Formula & Symmetry & System & Functional & Remark & Result \\
\hline
Sn$_5$Ge$_8$C & Cm & Pb substituting for Sn (site 5 of 5), 1 of 15 replaced & DFT-LDA & doubtful: it includes the strain energy of another functional's geometry & substitution energy 0.48 eV \\
CuSbTe & P2$_1$3 & Br substituting for Te, 1 of 8 replaced & PBEsol+D3 & - & density of electronic states g(E) within roughly 0.4 eV on either side of the Fermi level 0.526 states/eV per atom \\
NbRhAu(110) surface & I4mm & slab thickness = 11.9 Å & HISS & - & calculated energy gap 0.00 eV \\
Mn$_4$Al$_3$ & - & (001) slab, ~10 Å thick ({100} of the parent cubic lattice), outermost Al replaced by Ga & TASK & doubtful & electron work function 4.03 eV \\